Calculated properties

| Crystal | Space group | Theory | Density of electronic states at εF [per eV per atom] |
|---|---|---|---|
| Tl2PbV3F12 | C2/m | r²SCAN+U | 0.19 |